Simulation summary

In-Ga-O in the amorphous phase (In:Ga at. ratio 1:5), Ga atom (bonded to 5 O; 3.59 Å from the defect) at an O vacancy (charge 0; the missing O was bonded to 3 Ga; nearest metals Ga at 1.4 Å, Ga at 1.7 Å, Ga at 2.1 Å, Ga at 3.1 Å and Ga at 3.6 Å)
functional: r2SCAN
remark: not checked against measurements; a learned potential made the glass; with the core hole its sign may differ
initial-state Ga 1s binding-energy shift (relative to its element's mean in the defect-free film): -0.02 eV
initial-state Ga 1s binding-energy shift (relative to the same atom without the defect): 0.01 eV

reaction SiH3Cl* → SiH2Cl* + H* on Si-terminated IrSi(011) (axes b < a < c) precovered with 10.2 F per nm², 1.57 nm² cell
functional: harmonic transition-state theory on rev-vdW-DF2
remark: this method missed its lab check on clean surfaces' barriers; the layer has a lower arrangement that the search missed; the saddle has no imaginary mode on a rigid slab; the surface itself rearranges; counts from the reactant's rearranged layer; the top may be too high, as its layer is in a higher form than the reactant's; the search may have missed a lower arrangement of the layer; may include a further rebuilding of the surface; any barrier to entering the layer is left out; DFT didn't follow the whole path; may be too fast, as any rise to the separated fragments isn't counted
log10 of the reaction probability per collision from the gas (300 °C, if the layer doesn't block it): -2.0

one Cl2 molecule on free-standing trigonal-prismatic (1H) monolayer MoS2 with a vacancy cluster of one Mo and all six surrounding S, dissociated and chemisorbed
functional: HSE06-D3(BJ) on r2SCAN+rVV10 geometries
remark: one such state, which may not be the lowest
net spin moment: 2 μB
size of the largest atomic moment that opposes the main one (in its PAW sphere): 0.32 μB
size of the largest atomic moment (in its PAW sphere): 0.77 μB
theoretical gap between the filled and empty levels at Γ (in a periodic sheet of 74 atoms): 0.82 eV

bare monoclinic ZrO2(-111), surface Zr atom (bonded to 6 O, and to O of the adsorbate; 1.3 Å below the adsorbate-free surface's top heavy atom) beside intact adsorbed CF3COOH, coverage 0.75 per nm²
functional: r2SCAN+rVV10
remark: at best metastable, as a reacted form is lower; a bond of the surface opens
shortest bond length Zr-O: 2.03 Å
longest bond length Zr-O: 2.21 Å
bond length Zr-O (to the adsorbate): 2.28 Å

SiO2/GaN structure with polar interfaces, added F atom (bonded to 2 Ga at 2.08 to 2.13 Å with an angle of 114°; 1.4 Å into the GaN from the interface at the Ga face (0001) of GaN) at an N vacancy with added F (charge +2; 1.4 Å into the GaN from the interface at the Ga face (0001) of GaN) in a stack
functional: r2SCAN ΔSCF on HSE06 geometries
remark: atoms' shifts narrowly missed their lab check; one small model of the interface
core-level F 1s binding energy (from the valence band maximum of GaN, calibrated to one measured line): 685.47 eV

gaseous TiOI2, name: diiodooxotitanium
functional: binary-encounter-Bethe (BEB) theory on G0W0 levels//ωB97X-D3(BJ)
remark: not checked against measurements
total electron-impact ionization cross section at 10 eV: 0.00182 Å²
total electron-impact ionization cross section at 12 eV: 1.34 Å²
total electron-impact ionization cross section at 15 eV: 4.26 Å²
total electron-impact ionization cross section at 20 eV: 8.16 Å²
total electron-impact ionization cross section at 30 eV: 12.7 Å²
total electron-impact ionization cross section at 50 eV: 15.4 Å²

α-Al2O3, La(Al) center, net spin 2 μB at charge +2 and 1 μB at charge +1
functional: HISS
remark: the carrier changes its orbital on the way; such barriers missed their lab check, and real ones can be far lower
Marcus capture barrier (hole capture at charge +1): 0.10 eV

In-Ga-O in the amorphous phase (In:Ga at. ratio 2:1), O atom (bonded to 2 In and 1 Ga; to 2 In and 2 Ga without the defect; 3.26 Å from the defect) at two interstitial H from a split H2 (charge 0; as one H on metal and a hydroxyl; the metals nearest to either H are In at 1.7 Å, Ga at 2.5 Å, In at 2.7 Å, In at 2.8 Å and In at 3.0 Å)
functional: r2SCAN
remark: not checked against measurements; a learned potential made the glass; with the core hole its sign may differ
initial-state O 1s binding-energy shift (relative to its element's mean in the defect-free film): -0.30 eV
initial-state O 1s binding-energy shift (relative to the same atom without the defect): -0.15 eV

dissociation step [Y(C3H2O4)(H2O)5]⁺ = [Y(C3H2O4)(OH)(H2O)4] + H⁺ (aqueous), ligand, in any protonation state: malonate
functional: LC-ωPBE-D3(BJ)/SMD//B3LYP-D4 with no outer waters and a literature proton hydration energy
remark: the same calculation in ωB97M-V/SMD missed its lab check; the method's mean absolute error on like measurements is 4.1 log units
pKa at 25 °C: 11.6

aminated monoclinic HfO2(001), with 3.8 bridging NH2 and 3.8 bridging OH per nm², band of the Mo-O stretch of O bonded to Mo (one mode per cell) at the reacting site after the step N-H* + MoO2Cl2 → N-MoO2Cl* + HCl, 1.1 nm² cell
functional: PBEsol
remark: the product may have lower forms
mean length of the stretching bonds: 1.683 Å

(111)-oriented CoSi2 with a bare surface ending in the atomic planes Si, Co, Si, Cl atom (in Cl3Nb; bonded to Nb) of reacted NbCl5 (split into Cl3Nb (on Co and Si) and 2 × Cl (on Si)), coverage 0.91 per nm²
functional: PBEsol ΔSCF on r2SCAN+rVV10 geometries
remark: its lab check passed, but had no case like this; other products may be lower
core-level Cl 2p3/2 binding energy (from the Fermi level, calibrated to one measured line): 197.77 eV

Al–P bond cleavage in Al(OH)2(H2O)-PH2 (a cluster model of AlP) by OH⁻ in aqueous solution, 3 further explicit waters, etchant at 1 mol/L, hydrolysis
functional: ωB97M-V/SMD//B3LYP-D4
remark: this method missed its lab check; the metal has fewer neighbors than in many solids, so may react far more easily than its film; the metal may hold too few waters; ωB97M-V's barriers on metals are below measured ones
Gibbs energy barrier at 25 °C (largest rise from the reactants or any minimum reached first): 30.7 kJ/mol
log10 of the Eyring rate per bond in s⁻¹ (25 °C, 1 mol/L of etchant): 7.4